First-principles data

| Compound | Functional | d_min(O–Ir), adsorbate O to surface Ir [Å] | d_min(C–Ir), adsorbate C to surface Ir [Å] | Longest O-C bond length in the adsorbate [Å] | Internal C-C bond length of the adsorbate [Å] |
|---|---|---|---|---|---|
| OC(O)CC(O)O/Ir(100) adsorption system | rev-vdW-DF2 | 2.10 | 2.08 | 1.44 | 1.50 |